We ran ωB97X-D3(BJ) on gaseous Cu(nacnac)(PF3) (name: (N,N'-dimethyl-2,4-pentanediiminato)(trifluorophosphine)copper) and found that its Cu Hirshfeld charge is 0.34 e, its Hirshfeld charge on the N,N'-dimethyl-2,4-pentanediiminato ligand is -0.32 e and its net Hirshfeld charge of the PF3 fragment is -0.02 e.